First-principles data

compound  symmetry  theory  calculated energy gap [eV]
WRhPt  Imm2  HSE12s  0.00